Calculations on AlPd11Sn4 (Amm2) (close pair) with r²SCAN yield a d_min(Al–Al) of 3.121 Å.
Calculations on Mg9AlPd4Cu2 (P1, no. 1) (far configuration) with r²SCAN yield a d_min(Al–Al) of 4.834 Å.
With r²SCAN, we obtain for Al2Fe25 (I4/mmm) (middle pair) a d_min(Al–Al) of 3.966 Å.